ScVCu4Al2 (space group P4/mmm) was studied in r2SCAN, where its antiferromagnetic ordering temperature equals 282 K, its molecular-field ordering temperature equals 377 K, its θCW equals -407 K, its total magnon bandwidth W_mag equals 240 meV and its max. magnon speed equals 86 km s⁻¹.

Within r2SCAN+rVV10 shifted to the HSE06 gap, I5 In1 Pb2 (space group #140) is found to have an ordinary index no at 589 nm (E ⊥ c) of 3.04 and a refractive index nc at 589 nm of 2.96.